Simulation summary

low-density amorphous InGaZnO$_{4}$ (5.24 g/cm³), O atom (of those within 4 Å) whose 1s level changes most at an O vacancy (charge 0) / r2SCAN with half a core hole (remark: such values missed their lab check; a learned potential made the glass; some sites include a lasting rearrangement of the glass) / onset of the O K-edge absorption (where the cross-section reaches 0.25 Mb, with 1 eV broadening, calibrated to ZnO's measured peak, mean over 17 sites): 531.68 eV / onset of the O K-edge absorption (where the cross-section reaches 0.25 Mb, with 1 eV broadening, calibrated to ZnO's measured peak, lowest of 17 sites): 530.64 eV / onset of the O K-edge absorption (where the cross-section reaches 0.25 Mb, with 1 eV broadening, calibrated to ZnO's measured peak, highest of 17 sites): 532.53 eV / scatter (1σ) of the onset of the O K-edge absorption (over 17 sites): 0.60 eV / onset of the O K-edge absorption (where the cross-section reaches 0.25 Mb, with 1 eV broadening, calibrated to ZnO's measured peak, mean over the 4 sites where it's bonded to 1 In and 2 Ga): 531.75 eV / onset of the O K-edge absorption (where the cross-section reaches 0.25 Mb, with 1 eV broadening, calibrated to ZnO's measured peak, mean over the 3 sites where it's bonded to 1 In, 1 Ga and 1 Zn): 531.59 eV